Calculated properties

crystal & method & remark & result \\
\hline
amorphous Hf37Si32Al31 oxynitride with 5% N & r2SCAN+rVV10 & a learned potential made the glass & volumetric mass density 5.459 g/cc; modulus of elasticity 128 GPa; average cation coordination 4.94; mean nearest-neighbour bond distance 1.896 Å; formation energy relative to the pure elements -3.19 eV per atom \\
82HfO$_{2}$-18TiO$_{2}$ glass (mol%) & r2SCAN+rVV10 & a learned potential made the glass & volumetric mass density 8.508 g/cc; modulus of elasticity 139 GPa; average cation coordination 6.23; mean nearest-neighbour bond distance 2.073 Å; formation energy relative to the pure elements -3.66 eV per atom \\
29Nb$_{2}$O$_{5}$-36.1TiO$_{2}$-23.2GeO$_{2}$-11.6SiO$_{2}$ glass (mol%) & r2SCAN with HSE06's shift & a learned potential made the glass & calculated Tauc-plot optical bandgap 4.18 eV; n at 633 nm 2.096 \\
77.3SiO$_{2}$-22.7Al$_{2}$O$_{3}$ glass (mol%) & hybrid DFT (HSE06) & a learned potential made the glass & calculated electronic band gap taking tail states into account 5.97 eV \\
Sb$_{15}$Se$_{73}$Te$_{12}$ glass & r2SCAN+rVV10 & a learned potential made the glass & volumetric mass density 4.849 g/cc; modulus of elasticity 15.9 GPa; mean nearest-neighbour bond distance 2.546 Å; formation energy relative to the pure elements 0.00681 eV per atom \\
50.5Al$_{2}$O$_{3}$-26.7B$_{2}$O$_{3}$-13.3Na$_{2}$O-9.5TiO$_{2}$ glass (mol%) & DFT (r2SCAN) & a learned potential made the glass & ε$_{s}$ 6.82 \\
65.8SnO$_{2}$-20.8In$_{2}$O$_{3}$-13.4Al$_{2}$O$_{3}$ glass (mol%) & r2SCAN+rVV10 & a learned potential made the glass & volumetric mass density 6.135 g/cc; modulus of elasticity 123 GPa; average cation coordination 5.53; mean nearest-neighbour bond distance 2.056 Å; formation energy relative to the pure elements -2.02 eV per atom \\
78.8SiO$_{2}$-17Al$_{2}$O$_{3}$-4.2La$_{2}$O$_{3}$ glass (mol%) & hybrid DFT (HSE06) & a learned potential made the glass & calculated electronic band gap taking tail states into account 6.02 eV \\
amorphous Zn70Si30 oxide & r2SCAN with HSE06's shift & a learned potential made the glass & n at 633 nm 1.781 \\
amorphous Si91Ca9 oxynitride with 29% N & DFT (r2SCAN) & a learned potential made the glass & ε$_{s}$ 5.86 \\
Si$_{0.7}$Y$_{0.18}$Ca$_{0.12}$O$_{0.768}$N$_{0.681}$ glass & r2SCAN with HSE06's shift & a learned potential made the glass & calculated Tauc-plot optical bandgap 4.80 eV; n at 633 nm 1.879 \\
96.9HfO$_{2}$-3.1Nb$_{2}$O$_{5}$ glass (mol%) & r2SCAN+rVV10 & a learned potential made the glass & volumetric mass density 9.279 g/cc; modulus of elasticity 159 GPa; average cation coordination 6.56; mean nearest-neighbour bond distance 2.106 Å; formation energy relative to the pure elements -3.68 eV per atom \\